Calculated properties

- G-phase MnAl12: vdW-DF-cx near-Fermi-level density of states (DOS, window half-width ≈ 0.4 eV) 0.294 states/eV per atom
- TaSn3S8 (P2/m), selenium-for-sulfur substitution (SeS) (site 1 of 4), 1 in 16: optB88-vdW near-Fermi-level density of states (DOS, window half-width ≈ 0.4 eV) 0.169 states/eV per atom
- VCr3 (P4/mmm), niobium-for-vanadium substitution (Nb_V), 1 in 8: HSEsol near-Fermi-level density of states (DOS, window half-width ≈ 0.4 eV) 0.431 states/eV per atom
- La2Cu2P3 (P-1), S substituting for P (8-fold site), 1 in 12: r²SCAN+SOC near-Fermi-level density of states (DOS, window half-width ≈ 0.4 eV) 0.278 states/eV per atom
- Ba2As (Pnma), neutral barium vacancy (VBa) (9-fold site), 24-atom cell: HSE06 near-Fermi-level density of states (DOS, window half-width ≈ 0.4 eV) 0.647 states/eV per atom
- Y2PtAg (P4/mmm), neutral antisite yttrium on the platinum sublattice (YPt), 32-atom cell: HSE06 near-Fermi-level density of states (DOS, window half-width ≈ 0.4 eV) 0.557 states/eV per atom
- NbMoSe2Te2 (P-6m2), neutral Nb vacancy, 24-atom cell: LDA near-Fermi-level density of states (DOS, window half-width ≈ 0.4 eV) 0.532 states/eV per atom
- ZnGa4Al5 (P-1), germanium-for-gallium substitution (GeGa) (site 2 of 2), 1 in 20: PBEsol near-Fermi-level density of states (DOS, window half-width ≈ 0.4 eV) 0.368 states/eV per atom
- K2PdNiH6 (P-3m1), iron-for-nickel substitution (FeNi), 1 in 6: PBEsol near-Fermi-level density of states (DOS, window half-width ≈ 0.4 eV) 0.154 states/eV per atom, DOS spin polarization near E_F -24.93 %, total magnetic moment per cell 1.744 Bohr magnetons, largest atomic spin magnetic moment 1.113 Bohr magnetons
- Y3Rh2AuIn3 (P31m), neutral antisite indium on the rhodium sublattice (InRh), 27-atom cell: r2SCAN near-Fermi-level density of states (DOS, window half-width ≈ 0.4 eV) 0.557 states/eV per atom
- Hf6Zr2C3N5 (Cm): HSE06 near-Fermi-level density of states (DOS, window half-width ≈ 0.4 eV) 0.208 states/eV per atom
- cubic Laves phase YbRh2, neutral ytterbium vacancy (VYb), 24-atom cell: r2SCAN (remark: 4f moments left out) near-Fermi-level density of states (DOS, window half-width ≈ 0.4 eV) 1.020 states/eV per atom, DOS spin polarization near E_F -14.03 %, largest atomic spin magnetic moment 0.212 Bohr magnetons
- Ti2Sn3Se10 (C2/m): LDA (VWN) near-Fermi-level density of states (DOS, window half-width ≈ 0.4 eV) 0.441 states/eV per atom
- CoAgAl3 (P3m1), silicon-for-aluminum substitution (SiAl) (9-fold site), 1 in 27: PBEsol near-Fermi-level density of states (DOS, window half-width ≈ 0.4 eV) 0.293 states/eV per atom
- Ni2GaO4 (I41/amd), germanium-for-gallium substitution (GeGa), 1 in 4: LDA near-Fermi-level density of states (DOS, window half-width ≈ 0.4 eV) 0.603 states/eV per atom, DOS spin polarization near E_F 32.49 %, total magnetic moment per cell 13.16 Bohr magnetons, largest atomic spin magnetic moment 1.278 Bohr magnetons
- SrAgCuSi2 (I-4m2): vdW-DF3-opt2 near-Fermi-level density of states (DOS, window half-width ≈ 0.4 eV) 0.325 states/eV per atom
- HfZr3Sb2As2 (P3m1), neutral antimony self-interstitial (Sb_i), 32-atom cell: PBEsol near-Fermi-level density of states (DOS, window half-width ≈ 0.4 eV) 0.389 states/eV per atom
- MgHfPtPd (F-43m), neutral antisite platinum on the hafnium sublattice (PtHf), 32-atom cell: PBEsol near-Fermi-level density of states (DOS, window half-width ≈ 0.4 eV) 0.516 states/eV per atom
- Co3N (P6322), zinc-for-cobalt substitution (ZnCo), 1 in 18: PBEsol near-Fermi-level density of states (DOS, window half-width ≈ 0.4 eV) 1.195 states/eV per atom, DOS spin polarization near E_F -40.19 %, total magnetic moment per cell 12.28 Bohr magnetons, largest atomic spin magnetic moment 0.901 Bohr magnetons
- Ca2La2Ru (P4/mmm), neutral Ca vacancy (12-fold site), 30-atom cell: r2SCAN near-Fermi-level density of states (DOS, window half-width ≈ 0.4 eV) 0.933 states/eV per atom
- Ti3CuZn2 (P4/mmm), neutral H interstitial, 24-atom cell: LDA near-Fermi-level density of states (DOS, window half-width ≈ 0.4 eV) 1.075 states/eV per atom
- CuFeCoGe2 (P2/c), nickel-for-copper substitution (NiCu), 1 in 6: HSE06 near-Fermi-level density of states (DOS, window half-width ≈ 0.4 eV) 0.279 states/eV per atom
- HfZr3P4 (P3m1), neutral phosphorus vacancy (VP) (site 4 of 4), 32-atom cell: r²SCAN+D3(BJ) near-Fermi-level density of states (DOS, window half-width ≈ 0.4 eV) 0.383 states/eV per atom
- TiV2NiSi2 (R-3m), neutral Ni vacancy, 24-atom cell: r2SCAN near-Fermi-level density of states (DOS, window half-width ≈ 0.4 eV) 0.928 states/eV per atom
- La2Pt5Zn5 (Pmmm), Fe substituting for Pt (next to 6 Zn), 1 in 10: r2SCAN near-Fermi-level density of states (DOS, window half-width ≈ 0.4 eV) 0.486 states/eV per atom, DOS spin polarization near E_F -8.56 %, total magnetic moment per cell 3.005 Bohr magnetons, largest atomic spin magnetic moment 3.149 Bohr magnetons
- NbPt7 (C2/m): optB88-vdW near-Fermi-level density of states (DOS, window half-width ≈ 0.4 eV) 0.821 states/eV per atom
- SrMg6Au4 (P-6m2), neutral Mg vacancy (12-fold site), 33-atom cell: PBEsol near-Fermi-level density of states (DOS, window half-width ≈ 0.4 eV) 0.417 states/eV per atom
- Pd2Cu2Sn (C2/m): PBEsol near-Fermi-level density of states (DOS, window half-width ≈ 0.4 eV) 0.396 states/eV per atom
- ZrTi2Ni9 (C2/m): SG4 near-Fermi-level density of states (DOS, window half-width ≈ 0.4 eV) 0.326 states/eV per atom
- La8RhGe5 (I-4), neutral antisite rhodium on the lanthanum sublattice (RhLa) (9-fold site), 28-atom cell: HSE06 near-Fermi-level density of states (DOS, window half-width ≈ 0.4 eV) 0.428 states/eV per atom
- Ta4Mo3 (R3m): r²SCAN+SOC near-Fermi-level density of states (DOS, window half-width ≈ 0.4 eV) 0.819 states/eV per atom
- Ti6Al2P (P-62m): rMS-RPBEl near-Fermi-level density of states (DOS, window half-width ≈ 0.4 eV) 0.881 states/eV per atom